Computed values

[RPBE//rev-vdW-DF2] cobalt monoboride [Pnma] (remark: not checked against measurements): enthalpy of formation at 298 K (harmonic approximation) = -0.375 eV/atom
[rev-vdW-DF2] rutile-type cobalt difluoride (remark: not checked against measurements; open d shells are described poorly without a U): ΔfH at T = 298 K, harmonic, referenced to Co(s) + F2(g) at p(F2) = 1 bar = -1.773 eV/atom
[rev-vdW-DF2] cementite-type Pd3P (remark: not checked against measurements; counts from a falsely ferromagnetic state of an element): ΔHf(298 K) from Pd(s) and P(s, black), harmonic approximation = -0.467 eV/atom
[r2SCAN+rVV10//rev-vdW-DF2] VCl2 [C2/m] (remark: not checked against measurements; open d shells are described poorly without a U): ΔfH at T = 298 K, harmonic, referenced to V(s) + Cl2(g) at p(Cl2) = 1 bar = -1.766 eV/atom
[RPBE//rev-vdW-DF2] monoclinic HfO2 [P21/c] (remark: not checked against measurements): ΔfH at T = 298 K, harmonic, referenced to Hf(s) + O2(g) at p(O2) = 1 bar = -3.245 eV/atom
[optB88-vdW//rev-vdW-DF2] niobium pentafluoride [C2/m] (remark: not checked against measurements; has imaginary modes): ΔfH at T = 298 K, harmonic, referenced to Nb(s) + F2(g) at p(F2) = 1 bar = -3.240 eV/atom
[rev-vdW-DF2] P1 Sc3 [Pnma] (remark: not checked against measurements): ΔHf(298 K) from Sc(s) and P(s, black), harmonic approximation = -0.848 eV/atom
[RPBE//rev-vdW-DF2] B2 ScZn [Pm-3m] (remark: not checked against measurements): enthalpy of formation at 298 K (harmonic approximation) = -0.368 eV/atom
[rev-vdW-DF2] ZrZn22 [Fd-3m] (remark: not checked against measurements): enthalpy of formation at 298 K (harmonic approximation) = -0.063 eV/atom
[rev-vdW-DF2] Rh2B [Pnma] (remark: not checked against measurements): enthalpy of formation at 298 K (harmonic approximation) = -0.213 eV/atom
[rev-vdW-DF2] trinickel boride [Pnma] (remark: not checked against measurements): enthalpy of formation at 298 K (harmonic approximation) = -0.268 eV/atom
[RPBE//rev-vdW-DF2] I2 Mo1 O2 [C2/c] (remark: not checked against measurements; has imaginary modes; its phonons are doubtful): formation enthalpy at 298 K in the harmonic approximation, referenced to solid Mo, O2 gas at 1 bar and I2 gas at 1 bar = -1.031 eV/atom
[RPBE//rev-vdW-DF2] L10 PdZn (remark: not checked against measurements; counts from a falsely ferromagnetic state of an element): enthalpy of formation at 298 K (harmonic approximation) = -0.552 eV/atom
[rev-vdW-DF2] zirconium disilicide [Cmcm]: enthalpy of formation at 298 K (harmonic approximation) = -0.661 eV/atom
[optB88-vdW//rev-vdW-DF2] tantalum dioxide [I41/a] (remark: not checked against measurements): ΔfH at T = 298 K, harmonic, referenced to Ta(s) + O2(g) at p(O2) = 1 bar = -2.850 eV/atom
[r2SCAN+rVV10//rev-vdW-DF2] B4 Ti3 [Immm] (remark: not checked against measurements): enthalpy of formation at 298 K (harmonic approximation) = -1.023 eV/atom
[r2SCAN+rVV10//rev-vdW-DF2] AlB2-type VB2 [P6/mmm] (remark: not checked against measurements): enthalpy of formation at 298 K (harmonic approximation) = -0.790 eV/atom
[rev-vdW-DF2] Hf3 P2 [Pnma] (remark: not checked against measurements): ΔHf(298 K) from Hf(s) and P(s, black), harmonic approximation = -1.176 eV/atom
[optB88-vdW//rev-vdW-DF2] Cu1 P10 [P-1] (remark: not checked against measurements): ΔHf(298 K) from Cu(s) and P(s, black), harmonic approximation = -0.056 eV/atom
[RPBE//rev-vdW-DF2] VBr2 [C2/m] (remark: not checked against measurements; open d shells are described poorly without a U): ΔfH at T = 298 K, harmonic, referenced to V(s) + Br2(g) at p(Br2) = 1 bar = -0.851 eV/atom
[r2SCAN+rVV10//rev-vdW-DF2] vanadium(III) fluoride [R-3c] (remark: not checked against measurements; open d shells are described poorly without a U): ΔfH at T = 298 K, harmonic, referenced to V(s) + F2(g) at p(F2) = 1 bar = -3.306 eV/atom
[rev-vdW-DF2] Hf2 Zn1 [I4/mmm] (remark: not checked against measurements): enthalpy of formation at 298 K (harmonic approximation) = -0.176 eV/atom
[RPBE//rev-vdW-DF2] Ru5 Si3 [Pbam]: enthalpy of formation at 298 K (harmonic approximation) = -0.427 eV/atom
[optB88-vdW//rev-vdW-DF2] B2 ScAl [Pm-3m]: enthalpy of formation at 298 K (harmonic approximation) = -0.480 eV/atom